r2SCAN+D3(BJ) predicts that Sr9Cd4Bi9 in Pbam (+2% biaxial strain in the (010) plane, other dimensions held) has a mean density of states in a window of roughly ±0.4 eV centred on EF of 0.283 states/eV per atom, a strain energy Es of 6.927 meV atom⁻¹ and an average in-plane normal stress (+ tensile, − compressive) of 1.523 GPa.
HSE06+D3(BJ) predicts that C6H6N2O2Te in P-1 (at 2 GPa) has a calculated min. direct gap of 2.893 eV.
GGA-PBEsol gives Pb3SnHgTe5 in R3m a V/N of 31.6 Å3/atom.
r²SCAN gives Ni5Ge in Cmme (no spin) a V/N of 10.8 Å3/atom.
HSE06+D3(BJ) gives aluminum chloride in P21/c (at 8 GPa) a calculated min. direct gap of 5.636 eV and a harmonic mean of the directional hole effective masses of 1.209 mₑ.
SevenNet-0 (machine-learned potential) predicts that Ca5Pt4 in C2/m (+1.5% biaxial strain in the (001) plane) has a V/N of 24.6 Å3/atom.
r2SCAN+rVV10 gives Cu2NCl in P-6m2 a calculated electronic band gap of 0.00 eV.
HSE predicts that PdCo2PtGe2 in Amm2 (at 3 GPa) has a calculated electronic band gap of 0.00 eV.